With r2SCAN, we obtain for rhombohedral Co7Pd2S8 (R3m) a maximum local moment m_max of 1.11 μB, a spontaneous magnetization of 0.01 T and an absolute spin polarisation at the Fermi level of 4 %.